crystal & space group & functional & mean separation ⟨d⟩ between boron and its 2 closest neighbors [Å] & mean separation ⟨d⟩ between carbon and its 2 closest neighbors [Å] \\
\hline
monoclinic FeMn3B2C2 & No. 6 & DFT (r2SCAN) & 1.634 & 1.634 \\